First-principles data

AlN, Na substitutional on Al, charge +1, spin 3/2, about C3v symmetry, nucleus: N with 4 Al at 1.87 to 1.90 Å, 2.85 Å from the atom with the most spin, mean of 6 alike
functional: r2SCAN on HSE06 geometries
remark: in a test radical the isotropic part was over 25% off the all-electron value
isotropic ¹⁴N hyperfine coupling a: 1.37 MHz
axial ¹⁴N hyperfine coupling b (A∥ = a + 2b): 0.99 MHz

GaN, Sc substitutional on Ga paired with a Ga-site vacancy, charge -1, spin 1, about Cs symmetry, nucleus: N with 2 Ga at 1.85 Å and 1 Sc at 1.97 Å, 3.4 Å from the atom with the most spin
functional: DD-PBE0 on HSE06 geometries
isotropic ¹⁴N hyperfine coupling a: 4.16 MHz
axial ¹⁴N hyperfine coupling b (A∥ = a + 2b): 2.20 MHz
quadrupole coupling eQVzz/h of ¹⁴N: 1.74 MHz
net spin on the atom (in its Voronoi cell): 0.093 electrons

hexagonal BN, Al substitutional on B paired with a Be substitutional on B, at the measured lattice, charge 0, spin 1/2, about C1 symmetry, nucleus: N with 2 B at 1.41 Å and 1 Be at 1.55 Å, 2.55 Å from the atom with the most spin
functional: DD-PBE0 on HSE06 geometries
isotropic ¹⁴N hyperfine coupling a: 7.71 MHz
axial ¹⁴N hyperfine coupling b (A∥ = a + 2b): 3.35 MHz
quadrupole coupling eQVzz/h of ¹⁴N: -1.74 MHz
net spin on the atom (in its Voronoi cell): 0.056 electrons

baddeleyite-type HfO2, N substitutional on O paired with an Y substitutional on Hf, charge -1, spin 1/2, on the O site with 4 Hf at a mean 2.20 Å, about C1 symmetry, nucleus: N with 3 Hf at 2.15 to 2.22 Å and 1 Y at 2.45 Å, part of the defect and with the most spin
functional: r2SCAN on HSE06 geometries
remark: this charge is never the stable one; in a test radical the isotropic part was over 25% off the all-electron value
isotropic ¹⁴N hyperfine coupling a: 40.7 MHz
axial ¹⁴N hyperfine coupling b (A∥ = a + 2b): 36.1 MHz

sinoite (Si2N2O), N-on-O antisite defect paired with a N-on-O antisite defect, charge +1, spin 1/2, about Cs symmetry, nucleus: N with 3 Si at 1.70 to 1.73 Å, 2.75 Å from the atom with the most spin, mean of 2 alike
functional: HSE06
isotropic ¹⁴N hyperfine coupling a: 2.68 MHz
axial ¹⁴N hyperfine coupling b (A∥ = a + 2b): 0.94 MHz
quadrupole coupling eQVzz/h of ¹⁴N: -2.32 MHz
field-gradient asymmetry η: 0.06
net spin on the atom (in its Voronoi cell): 0.014 electrons
net s spin on the atom (in its PAW sphere): 0.001 electrons

m-ZrO2, F substitutional on O paired with a N substitutional on O, charge +1, spin 1/2, on the O site with 3 Zr at a mean 2.09 Å and the O site with 3 Zr at a mean 2.09 Å, about C1 symmetry, nucleus: N with 3 Zr at 2.13 to 2.20 Å, part of the defect and with the most spin
functional: PBEsol on HSE06 geometries
remark: this charge is never the stable one
isotropic ¹⁴N hyperfine coupling a: 13.1 MHz
axial ¹⁴N hyperfine coupling b (A∥ = a + 2b): 32.4 MHz
quadrupole coupling eQVzz/h of ¹⁴N: 5.97 MHz
net spin on the atom (in its Voronoi cell): 0.765 electrons

β-Si3N4, Hf substitutional on Si paired with the O interstitial, charge -1, spin 1/2, about C1 symmetry, nucleus: N with 3 Si at 1.71 to 1.72 Å, 4.31 Å from the atom with the most spin
functional: DD-PBE0 on HSE06 geometries
remark: this charge is never the stable one
isotropic ¹⁴N hyperfine coupling a: 2.12 MHz
axial ¹⁴N hyperfine coupling b (A∥ = a + 2b): 0.97 MHz
quadrupole coupling eQVzz/h of ¹⁴N: -2.33 MHz
net spin on the atom (in its Voronoi cell): 0.015 electrons

alpha-quartz GeO2, N substitutional on O paired with an Y substitutional on Ge, charge 0, spin 1, about C1 symmetry, nucleus: N with 1 Ge at 1.87 Å and 1 Y at 2.56 Å, part of the defect and with the most spin
functional: PBEsol on HSE06 geometries
isotropic ¹⁴N hyperfine coupling a: 13.1 MHz
axial ¹⁴N hyperfine coupling b (A∥ = a + 2b): -20.6 MHz
quadrupole coupling eQVzz/h of ¹⁴N: -3.26 MHz
net spin on the atom (in its Voronoi cell): 1.779 electrons